DFT results

crystal & space group & case & theory & result & lab value \\
\hline
tetragonal MgCd$_{11}$Zn$_4$Se$_{16}$ & I-42m, #121 & - & r²SCAN+rVV10 & mass per unit volume 5.43 g/cc; E$_{hull}$ (compound itself excluded from the hull) 11 meV/atom; cohesive energy (E$_{coh}$) 2.86 eV atom⁻¹ & - \\
monoclinic Sr$_2$CuZn$_2$ & C2/m, #12 & - & r²SCAN+rVV10 & mass per unit volume 4.70 g/cc; E$_{hull}$ (compound itself excluded from the hull) 26 meV/atom; cohesive energy (E$_{coh}$) 2.41 eV atom⁻¹; density of states at the Fermi energy 0.58 per eV per atom & - \\
InGa2AlO6 & C2/c & - & r2SCAN meta-GGA & mass per unit volume 5.68 g/cc; E$_{hull}$ (compound itself excluded from the hull) 40 meV/atom; cohesive energy (E$_{coh}$) 5.14 eV atom⁻¹ & - \\
triclinic Zr$_{15}$TiO$_{32}$ & P1, #1 & spin-paired calculation & r2SCAN meta-GGA & mass per unit volume 5.70 g/cc; cohesive energy (E$_{coh}$) 7.48 eV atom⁻¹ & - \\
U2Rh3Ge5 & Cmc21 & - & r2SCAN meta-GGA & mass per unit volume 10.72 g/cc; E$_{hull}$ (compound itself excluded from the hull) 25 meV/atom; cohesive energy (E$_{coh}$) 5.27 eV atom⁻¹; density of states at the Fermi energy 0.43 per eV per atom & - \\
rhombohedral Rb$_2$TiTe$_3$O$_{12}$ & R-3m, #166 & - & r2SCAN meta-GGA & mass per unit volume 5.07 g/cc; E$_{hull}$ (compound itself excluded from the hull) -99 meV/atom; cohesive energy (E$_{coh}$) 4.32 eV atom⁻¹ & - \\
orthorhombic ScSbO$_3$ & Pmmn, #59 & - & r2SCAN meta-GGA & mass per unit volume 5.42 g/cc; E$_{hull}$ (compound itself excluded from the hull) 309 meV/atom; cohesive energy (E$_{coh}$) 5.34 eV atom⁻¹ & - \\
triclinic Pd$_7$Au$_4$Cd & P-1, #2 & - & r2SCAN meta-GGA & mass per unit volume 14.17 g/cc; E$_{hull}$ (compound itself excluded from the hull) -2 meV/atom; cohesive energy (E$_{coh}$) 3.80 eV atom⁻¹; density of states at the Fermi energy 0.52 per eV per atom & - \\
tetragonal CuIn$_{31}$O$_{32}$ & I4mm, #107 & - & r2SCAN meta-GGA & mass per unit volume 5.91 g/cc; E$_{hull}$ (compound itself excluded from the hull) 50 meV/atom; cohesive energy (E$_{coh}$) 4.14 eV atom⁻¹ & - \\
hexagonal ZnTi$_4$N$_3$ & P6$_3$/mmc, #194 & - & r2SCAN meta-GGA & mass per unit volume 5.53 g/cc; E$_{hull}$ (compound itself excluded from the hull) 26 meV/atom; cohesive energy (E$_{coh}$) 5.86 eV atom⁻¹; density of states at the Fermi energy 0.53 per eV per atom & - \\
trigonal HfTa$_3$C$_2$ & P3m1, #156 & - & r2SCAN meta-GGA & mass per unit volume 14.40 g/cc; E$_{hull}$ (compound itself excluded from the hull) 40 meV/atom; cohesive energy (E$_{coh}$) 8.26 eV atom⁻¹; density of states at the Fermi energy 0.47 per eV per atom & - \\
Sc2Zr3Ge4 & P21/c & - & r2SCAN meta-GGA & mass per unit volume 6.13 g/cc; E$_{hull}$ (compound itself excluded from the hull) 24 meV/atom; cohesive energy (E$_{coh}$) 5.42 eV atom⁻¹; density of states at the Fermi energy 0.59 per eV per atom & - \\
orthorhombic ScTi$_3$N & Pmn2$_1$, #31 & - & r2SCAN meta-GGA & mass per unit volume 4.27 g/cc; E$_{hull}$ (compound itself excluded from the hull) 86 meV/atom; cohesive energy (E$_{coh}$) 5.37 eV atom⁻¹; density of states at the Fermi energy 0.71 per eV per atom & - \\
double perovskite Ba$_2$ScNbO$_6$ & Fm-3m, #225 & - & r2SCAN meta-GGA & mass per unit volume 6.04 g/cc; E$_{hull}$ (compound itself excluded from the hull) -88 meV/atom; cohesive energy (E$_{coh}$) 6.58 eV atom⁻¹ & - \\
orthorhombic MgSnAsP & I2$_1$2$_1$2$_1$, #24 & - & r2SCAN meta-GGA & mass per unit volume 3.93 g/cc; E$_{hull}$ (compound itself excluded from the hull) 3 meV/atom; cohesive energy (E$_{coh}$) 3.22 eV atom⁻¹ & - \\
monoclinic Ba$_2$Cu$_2$ZrS$_5$ & C2/m, #12 & - & r2SCAN meta-GGA & mass per unit volume 4.86 g/cc; E$_{hull}$ (compound itself excluded from the hull) -43 meV/atom; cohesive energy (E$_{coh}$) 4.90 eV atom⁻¹ & - \\
CaAgBi & P63mc & - & r2SCAN meta-GGA & mass per unit volume 7.43 g/cc; E$_{hull}$ (compound itself excluded from the hull) -26 meV/atom; cohesive energy (E$_{coh}$) 3.06 eV atom⁻¹ & - \\
D022 NbGa$_3$ & - & - & r2SCAN meta-GGA & mass per unit volume 8.00 g/cc; E$_{hull}$ (compound itself excluded from the hull) -21 meV/atom; cohesive energy (E$_{coh}$) 4.09 eV atom⁻¹; density of states at the Fermi energy 0.15 per eV per atom & - \\
rhombohedral TlBiTe$_2$ & R-3m, #166 & - & r2SCAN meta-GGA & mass per unit volume 7.78 g/cc; E$_{hull}$ (compound itself excluded from the hull) -40 meV/atom; cohesive energy (E$_{coh}$) 2.58 eV atom⁻¹ & density 8.06 g/cm³ (rhombohedral, experimental density) \\
tetragonal Cu$_3$Au$_4$ & I4/mmm, #139 & - & r2SCAN meta-GGA & mass per unit volume 15.51 g/cc; E$_{hull}$ (compound itself excluded from the hull) 1 meV/atom; cohesive energy (E$_{coh}$) 3.65 eV atom⁻¹; density of states at the Fermi energy 0.29 per eV per atom & - \\
orthorhombic FeAs$_2$ & Pnnm, #58 & - & r2SCAN meta-GGA & mass per unit volume 7.59 g/cc; cohesive energy (E$_{coh}$) 3.60 eV atom⁻¹ & density 7.477 g/cm³ (orthorhombic, 300 K) \\
rhombohedral Co$_4$GaGe$_3$ & R3, #146 & spin-paired calculation & r2SCAN meta-GGA & mass per unit volume 9.06 g/cc; cohesive energy (E$_{coh}$) 4.22 eV atom⁻¹; density of states at the Fermi energy 1.011 per eV per atom & - \\
tetragonal AgCu$_2$SbSe$_4$ & I-42m, #121 & - & r2SCAN meta-GGA & mass per unit volume 5.78 g/cc; E$_{hull}$ (compound itself excluded from the hull) 15 meV/atom; cohesive energy (E$_{coh}$) 3.12 eV atom⁻¹ & - \\
LiNb2Se4 & P-3m1 & - & r2SCAN meta-GGA & mass per unit volume 5.95 g/cc; E$_{hull}$ (compound itself excluded from the hull) 23 meV/atom; cohesive energy (E$_{coh}$) 4.65 eV atom⁻¹; density of states at the Fermi energy 0.47 per eV per atom & - \\